Computed values

Si: silicon with 3 Si and 1 H added, in charge state +1, structure f4a220 by PBEsol => E$_{rel}$ (start = 0) -0.72 eV